Computed values

r2SCAN run on an extra Cu atom in organosilicate glass (SiCOH) with two methyl groups to three Si, charge 0, mean over cells' lowest sites (remark: the glass is a bond-switching model) finished: Bader charge of Cu = 0.48 e, net spin moment = 1 μB
HISS run on O vacancy near the interface of a HfO2 and SiO2 bilayer on Si(001), HfO2 outermost, 2.6 Å into the amorphous SiO2 from interface 3, the second interface of SiO2 with HfO2, at a site bonded to 1 Hf + 1 Si (remark: one site in one model; shallow levels aren't counted) finished: stable charge with the Fermi level at the VBM of Si = 2 e, stable charge with the Fermi level at the CBM of Si = 0.00 e
r2SCAN run on In-Ga-O in the amorphous phase (In:Ga at. ratio 2:1), Ga atom (bonded to 4 O; 2.86 Å from the defect) at interstitial H (charge -1; as H on metal; nearest metals Ga at 1.5 Å, Ga at 2.6 Å, Ga at 2.9 Å, In at 2.9 Å and In at 3.3 Å) (remark: not checked against measurements; a learned potential made the glass; usually not the lowest form at this charge; includes a lasting rearrangement of the glass; without the cell's charged background, about 0.2 eV higher per unit of positive charge; with the core hole its sign may differ) finished: initial-state Ga 1s binding-energy shift (relative to its element's mean in the defect-free film) = -0.37 eV, initial-state Ga 1s binding-energy shift (relative to the same atom without the defect) = -0.09 eV
rev-vdW-DF2 run on bare Ir(111), ordered monolayer of the thiol C4H10S (R-SH → RS* + ½ H2, R = butyl), 5.24 molecules per nm², 1 per cell finished: number of gauche bonds in the tails = 0 per cell, mean number of bonds to the surface = 3 per molecule, mean bond length from the molecule's S to the surface's Ir = 2.55 Å
r²SCAN+rVV10 run on clean Si(001)-2×1, strained by −3.0% in its plane, reaction Sb (adatom) + Si (top layer) → Sb (top layer) + Si (adatom) (incorporation of an adatom), simulation cell of area 2.22 nm² (remark: not checked against measurements) finished: incorporation energy (negative if favourable) = -0.33 eV
PBE0-D3(BJ) run on gaseous Bi(SMe)3 finished: dipole moment = 1.74 D, HOMO energy = -6.61 eV, calculated HOMO-LUMO gap = 5.16 eV, zero-point energy = 306.1 kJ/mol, standard entropy at 298 K = 488 J/(mol K), harmonic wavenumber of the strongest infrared band = 3054 cm-1
rev-vdW-DF2 run on (CH3)3CNH2 on Si-terminated h-MoSi2(10-11) finished: zero-point energy change on adsorption = 0.07 eV, net Bader charge on the adsorbate = -0.04 e, work function change on adsorption (one adsorbate per 1.07 nm²) = -1.17 eV, highest harmonic wavenumber of the adsorbate = 3269 cm-1
ωB97M-V//ωB97X-D3(BJ) run on gas-phase dissociation SnO(OH)⁺ (rearranged) → SnO + OH⁺ (remark: not checked against measurements) finished: dissociation energy at 0 K = 6.24 eV
ωB97M-V//r²SCAN+rVV10 run on NH3(ads) on freestanding ML-MoSe2, adsorbed without dissociation, 0.66/nm² (remark: not checked against measurements) finished: adsorption energy (negative if bound) = -0.19 eV
r²SCAN+rVV10 run on hydroxylated m-HfO2(-111) slab with 2.3 singly coordinated and 2.3 bridge-bonded OH groups per nm² of surface, Cl atom (bonded to Si, and to Hf of the surface; Cl-Si 2.26 Å, Cl-surface Hf 2.70 Å) of intact adsorbed SiCl4, adsorbate coverage of 0.76 per nm² (remark: at best metastable, as a reacted form is lower) finished: height above the adsorbate-free surface's top heavy atom = 0.8 Å
transition-state theory on optB88-vdW//r²SCAN+rVV10 run on amorphous Si3N4 surface with 4.3 NH2 nm⁻² and 4.3 NH nm⁻², reaction N-H* + MoO2Br2 → N-MoO2Br* + HBr, 10 Pa gas pressure, 1.16 nm² cell (remark: r2SCAN+rVV10 missed its lab check on sticking probabilities; its edge-sharing tetrahedra may be unusually reactive; one patch of a glass that a learned potential made; the adsorbed by-product has given its proton to another atom; the slab has a lower form; with estimated vibrations) finished: log10 of the net rate per site in s⁻¹, ignoring competing reactions (150 °C) = 1.7, log10 of the net rate per site in s⁻¹, ignoring competing reactions (250 °C) = 3.7, log10 of the net rate per site in s⁻¹, ignoring competing reactions (350 °C) = 3.5, log10 of the net rate per site in s⁻¹, ignoring competing reactions (450 °C) = 3.3
LAK ΔSCF on r²SCAN geometries run on In-Ga-Zn oxide (amorphous, 1:3:2 metal atomic ratio), O atom (of a hydroxyl; neighbours Ga at 1.99 Å (which has 5 O), Ga at 2.00 Å (4 O), In at 2.44 Å (6 O); H at 0.970 Å; 0.97 Å from the defect) at interstitial H (charge +1; as a hydroxyl; nearest metals Ga at 2.5 Å, Ga at 2.6 Å, In at 2.9 Å, In at 3.3 Å and Zn at 3.5 Å) (remark: a learned potential made the glass; without the cell's charged background, about 0.2 eV higher per unit of positive charge) finished: core-level O 1s binding-energy shift (relative to its element's mean in the defect-free film) = 2.43 eV